First-principles data

We ran PBEsol on Mg$_{3}$Zn$_{3}$SSe$_{2}$Te$_{3}$ (Pm, monoclinic) and found that its bulk modulus K is 49 GPa.